| Compound | Space group | System | Functional | Remark | Result |
|---|---|---|---|---|---|
| ordered Hf₀.₅Zr₀.₅O₂ | P1̄, #2 | erbium-for-hafnium substitution, ordered phase of the alloy | DFT-r2SCAN | - | Bader charge of the Er atom (defect charge +1) 2.19 e; Bader charge of the Er atom (defect charge -1) 2.20 e |
| zinc blende indium phosphide | - | erbium-for-indium substitution | r²SCAN+rVV10 | - | Bader charge of the Er atom (defect charge 0) 1.76 e |
| cubic Y2O3 | Ia-3 | Er on Y's site, on the 24d site with 6 O neighbours at a mean 2.28 Å | DFT-r2SCAN | may be far off, from a poor partition | Bader charge of the Er atom (defect charge 0) 2.17 e |
| tetragonal hafnium oxide | - | erbium-for-hafnium substitution | DFT-r2SCAN | this charge state isn't settled | Bader charge of the Er atom (defect charge +1) 2.22 e |
| MgO | Fm-3m | Er on Mg's site | DFT-r2SCAN | - | Bader charge of the Er atom (defect charge +1) 2.07 e |
| C (carbon) | Fd3̄m, #227 | substitutional erbium | DFT-r2SCAN | - | Bader charge of the Er atom (defect charge +2) 1.58 e; Bader charge of the Er atom (defect charge +1) 1.54 e; Bader charge of the Er atom (defect charge 0) 1.51 e; Bader charge of the Er atom (defect charge -1) 1.45 e |
| zinc blende gallium arsenide | - | erbium-for-gallium substitution | DFT-r2SCAN | - | Bader charge of the Er atom (defect charge 0) 1.68 e |
| zinc-blende AlAs | F-43m | Er on Al's site | DFT-r2SCAN | - | Bader charge of the Er atom (defect charge 0) 1.71 e |
| zinc-blende InAs | F-43m | Er on In's site | r²SCAN+rVV10 | - | Bader charge of the Er atom (defect charge 0) 1.72 e |
| t-zirconia | - | erbium-for-zirconium substitution | DFT-r2SCAN | - | Bader charge of the Er atom (defect charge -1) 2.22 e |
| wurtzite aluminum nitride | - | erbium-for-aluminum substitution | DFT-r2SCAN | - | Bader charge of the Er atom (defect charge 0) 1.89 e |